Calculated properties

Fe(C4H6)(CO)(g) dissociating to Fe(C4H6)(g) and CO(g), ligand: butadiene / ωB97M-V//ωB97X-D3(BJ) (remark: not checked against measurements; spin-contaminated) / ΔE_diss(0 K) 1.49 eV
gaseous [Ga(vinyl)Cl2]2 / PBE0-D3(BJ) / molecular dipole moment 0.00 D / E_HOMO -8.51 eV / computed HOMO-LUMO separation 7.14 eV / zero-point correction 237.3 kJ/mol / standard molar entropy at 298 K 540 J/(mol K) / strongest IR band position (harmonic) 298 cm^-1
amorphous InGaZnO4 with 6.9 OH per nm², Cl atom (bonded to Si; Cl-Si 2.15 Å) of intact adsorbed SiHCl3, coverage 0.86 per nm² / r2SCAN+rVV10 (remark: one small patch, and a learned potential made the glass; the surface is metastable, as it has a lower form; at best metastable, as a reacted form is lower; a bond of the surface opens) / height above the topmost non-hydrogen atom of the adsorbate-free surface 1.3 Å
a free-standing (011) film of 8 cation layers cut from polar orthorhombic (Pca21) ZrO2, polar axis c, with 5 H2O taken up on each face per 38 Å² cell / PBEsol on r2SCAN+rVV10 geometries (remark: not checked against measurements; includes the effect of the field from its faces' net charge) / surface excess energy per unit area relative to the parent crystal and gaseous H2O at 0 K, averaged over both sides -0.758 J/m² / relative energy (references: bulk monoclinic P21/c and free H2O, 0 K) -171.3 meV per cation
gaseous [VMe4]2 / PBE0-D3(BJ) (remark: a ground state's spin is unsure) / interatomic distance between the central vanadium atom and the carbon atom of the ligand 2.006 Å / IAO net atomic charge on the central vanadium atom 1.33 e / q_Bader(V), central atom 1.74 e / M–M distance, where M is the central atom 4.957 Å
a free-standing (011) film of 8 cation layers cut from monoclinic (P21/c) HfO2, with 1 × (O replaced by 2 F) on each face per 37 Å² cell / r2SCAN+rVV10 (remark: not checked against measurements) / mean F–cation distance for F atoms bonded to 1 cation at the surface 1.90 Å / average Bader charge q(F) at surface sites with 1 nearest-neighbour cation -0.69 e / average bond length of 2-fold coordinated surface F 2.13 Å / mean QTAIM charge of surface F with 2 nearest-neighbour cations -0.75 e / average bond length of 3-fold coordinated surface O 2.10 Å / mean QTAIM charge of surface O with 3 nearest-neighbour cations -1.30 e
the reaction CH3* → CH2* + H* on Al/Ni-terminated NiAl(110) precovered with 8.5 CH3 per nm², 0.94 nm² cell / RPBE//rev-vdW-DF2 (remark: not checked against measurements; the layer rearranges into a higher form than its reference, and a lower one may exist) / surface reaction energy ΔE, each adsorbate in its own cell 0.33 eV
CH3C(CH3)N* → CH3C(CH2)N* + H* on Mo(111) / RPBE//rev-vdW-DF2 (remark: not checked against measurements) / surface reaction energy ΔE, each adsorbate in its own cell -0.38 eV
orthorhombic TiSi2 (titanium disilicide) (Fddd, no. 70), O atoms dispersed at random in the lattice interstices, c = 2.9/100 per lattice site / LDA on PBEsol geometries (remark: the interstitials may not be on their most stable site) / N(E_F) 0.35 states/(eV atom)
homogeneous gas reaction in which RhCl(PF3) oxidatively adds SiH2Cl2 to afford Rh(SiH2Cl)Cl2(PF3) / ωB97M-V//ωB97X-D3(BJ) (remark: this method missed its lab check on transition metals' reaction enthalpies) / ΔH_r(T = 298 K) -89.5 kJ/mol / reaction free energy ΔG at 100 °C and 1 bar -23.6 kJ/mol / reaction free energy ΔG at 200 °C and 1 bar -5.0 kJ/mol / reaction free energy ΔG at 300 °C and 1 bar 13.6 kJ/mol / reaction free energy ΔG at 400 °C and 1 bar 32.1 kJ/mol
methylated amorphous SiO2 with 2.8 × 10¹⁴ Si-CH3/cm² and 1.4 × 10¹⁴ OH/cm² (SiOCH model), tetrakis(dimethylamido)hafnium adsorbed on a full inhibitor layer of bis(dimethylamino)dimethylsilane (bound by SiMe2(NMe2)2 + H* → SiC4H12N* + C2H7N; 0.7 per nm²), slab cell with a surface area of 1.45 nm² / transition-state theory on HSE06-D3(BJ)//r2SCAN+rVV10 (remark: not checked against measurements; one patch of a glass that a learned potential made; the slab may have a lower form; with estimated vibrations) / activation energy for molecular desorption from the Arrhenius equation at 250 °C 0.82 eV / lg(k_des/s⁻¹), molecular desorption, T = 150 °C 9.2 / lg(k_des/s⁻¹), molecular desorption, T = 250 °C 11.2 / lg(k_des/s⁻¹), molecular desorption, T = 350 °C 12.4
adsorbed OH on Si-terminated CoSi2(111) / rev-vdW-DF2 / minimum adsorbate–surface O–Si distance 1.67 Å / O–H bond length in the adsorbate 0.97 Å